[r2SCAN meta-GGA] triclinic RbSb₂Se₄ (space group P-1): bulk modulus = 14 GPa